Simulation summary

Formula & Space group & Functional & V/N [Å^3/atom] \\
\hline
hexagonal PbInLa₆Ge & P-6, no. 174 & GGA-PBEsol & 31 \\